DFT results

Formula	Case	Functional	Remark	Optical permittivity along a	Optical permittivity along b	Optical permittivity along c
Sc-doped rutile TiO2 with 2 Sc replacing Ti and 1 O vacancy per 8 formula units	min-energy config. found, (001) film, -2% biaxial strain, SG Imm2, ideal rutile axes, a ≤ b	DFT-LDA	the same calculation in PBEsol on the r2SCAN+rVV10 structure missed its lab check	5.95	5.95	6.54
perovskite BaZrO3	(110) film at +2% biaxial strain, space group Ibam, pseudocubic axes a ≤ b	PBEsol on r2SCAN+rVV10 geometries	this method missed its lab check	4.95	4.95	4.93
perovskite BaTiO3:Hf (6 Hf_Ti per 8 f.u.)	one quasi-random cell, stress-free, space group Pmc21, pseudocubic axes a ≤ b ≤ c	DFT-LDA	the same calculation in PBEsol on the r2SCAN+rVV10 structure missed its lab check; its symmetry isn't settled	5.06	5.07	4.91
beryllium- and fluorine-doped TiO2 anatase (1 Be in place of titanium and 2 F in place of oxygen in 8 formula units)	stress-free P1 structure, lowest-energy arrangement identified, parent anatase axes, a ≤ b	GGA-PBEsol	the same calculation in PBEsol on the r2SCAN+rVV10 structure missed its lab check	6.04	5.51	5.43
perovskite BaTiO3 with 1 Al for Ti and 1 F for O in 8 formula units	lowest arrangement found, stress-free, space group Cm, pseudocubic axes a ≤ b ≤ c	DFT-LDA	the same calculation in PBEsol on the r2SCAN+rVV10 structure missed its lab check	6.09	6.09	5.64
perovskite SrTiO3 with 1 Hf for Ti in 4 formula units	(001) film at +2% biaxial strain, space group P1, pseudocubic axes a ≤ b	PBEsol on r2SCAN+rVV10 geometries	this method missed its lab check; for one orientation of the dopants	5.32	5.32	5.54
TiO2/SiO2 superlattice (anatase structure, (001) orientation)	2/2 cation-layer repeat, stress σ = 0, SG P21/m, ideal anatase axes, a ≤ b	DFT-LDA	the same calculation in PBEsol on the r2SCAN+rVV10 structure missed its lab check	5.05	4.92	4.73
Al-doped rutile TiO2 with 2 Al replacing Ti and 1 O vacancy per 16 formula units	epitaxial (001) film at a biaxial strain of +1%, most stable of the arrangements tested, Cm phase, in the ideal rutile frame with a ≤ b	PBEsol on r2SCAN+rVV10 geometries	this method missed its lab check; the rutile cell can't hold a distortion that may lower it	6.13	6.13	7.66
8-formula-unit SrTiO3 perovskite supercell with 3 Y substituted for Sr and 3 Al for Ti	SQS, no configurational averaging, zero stress, space group: P1, pseudocubic axes: a ≤ b ≤ c	DFT-LDA	the same calculation in PBEsol on the r2SCAN+rVV10 structure missed its lab check	5.40	5.42	5.33
rutile TiO2	(101) film clamped to the lattice of RhO2, space group P21/c, the ideal rutile cell's axes	GGA-PBEsol	the same calculation in PBEsol on the r2SCAN+rVV10 structure missed its lab check	7.58	7.34	8.77
Mg-doped rutile TiO2 with 1 Mg replacing Ti and 1 O vacancy per 8 formula units	most stable configuration considered, (110) epilayer with +2% biaxial strain, P1 symmetry, undistorted rutile axes ordered so that a ≤ b	DFT-LDA	the same calculation in PBEsol on the r2SCAN+rVV10 structure missed its lab check; for one orientation of the dopants	5.92	6.07	6.84
coherent, periodic multilayer of rock-salt-type MgO and BeO with layers parallel to (001)	period of 5 + 1 cation layers, stress-free P21 structure, a ≤ b in pseudocubic notation	r2SCAN+rVV10	not checked against measurements; functionals give different space groups; from finite fields, so perhaps 2-3% low	2.92	2.93	2.99
(001)-oriented TiO2/SnO2 superlattice in the rutile structure	7 and 1 cation planes in turn, stress-free, space group Pmna, the ideal rutile cell's axes a ≤ b	PBEsol on r2SCAN+rVV10 geometries	this method missed its lab check	6.80	6.80	8.00
rutile TiO2 with 2 Y for Ti and 1 O vacancy in 16 formula units	lowest arrangement found, stress-free, space group P1, the ideal rutile cell's axes a ≤ b	PBEsol on r2SCAN+rVV10 geometries	this method missed its lab check; the rutile cell is partly reconstructed; the rutile cell can't hold a distortion that may lower it	6.24	6.18	7.10
Zn-doped rutile TiO2 with 1 Zn replacing Ti and 1 O vacancy per 16 formula units	most stable of the configurations tested, unstressed, monoclinic Cm, axes as in ideal rutile with a ≤ b	DFT-LDA	the same calculation in PBEsol on the r2SCAN+rVV10 structure missed its lab check	6.85	6.85	8.10
Ga-doped SrHfO3 perovskite with 1 Ga on Hf sites and 1 interstitial hydrogen per 8 f.u.	lowest-energy config. found, stress = 0, SG P1, pseudocubic a ≤ b ≤ c	GGA-PBEsol	the same calculation in PBEsol on the r2SCAN+rVV10 structure missed its lab check	4.41	4.40	4.35